Calculations on Hg2SO3F4 [P21/c] with HSEsol yield a calculated band gap of 2.88 eV.